DFT results

[rMS-RPBEl] (010) Rh2CaB2 surface [Fddd, no. 70], 9.2 Å film: work function = 4.0 eV
[DFT (PBEsol)] MnCoZn2 [I4/mmm], (100) surface, 5.5 Å film: work function = 4.5 eV
[DFT (PBEsol)] SrIn2Bi [Pmmn], (100) surface, 4.9 Å film: work function = 3.8 eV
[MS1] SnGeTe3, In_{Ge} in a sheet, 1 in 6: work function = 4.9 eV
[rev-vdW-DF2] ZrTiS2Se2, sheet: work function = 5.6 eV
[DFT (PBEsol)] (11-20) CuNb2C surface [P63/mmc, no. 194], 7.8 Å film: work function = 3.3 eV
[HSE06 hybrid DFT] (111) In2Hf6S surface [Fm-3m, no. 225], 5.3 Å film: work function = 4.2 eV
[DFT (PBEsol)] Au2MnMg, slab model of the (110) surface, about 9 Å thick, with Zn for the outermost Mg: work function = 4.6 eV